{"compound": "CaRh2Ge2", "space_group": "I4/mmm", "method": "DFT (r2SCAN)", "remark": "not checked against measurements", "Ge s-orbital share of the PDOS at EF [%]": 5, "Ge p-orbital share of the PDOS at EF [%]": 35, "Ge d-orbital share of the PDOS at EF [%]": 1}
{"compound": "L12 TiRh3", "method": "DFT (r2SCAN)", "remark": "not checked against measurements", "Ti s-orbital share of the PDOS at EF [%]": 8, "Ti p-orbital share of the PDOS at EF [%]": 1, "Ti d-orbital share of the PDOS at EF [%]": 23, "Rh s-orbital share of the PDOS at EF [%]": 4, "Rh p-orbital share of the PDOS at EF [%]": 5, "Rh d-orbital share of the PDOS at EF [%]": 59}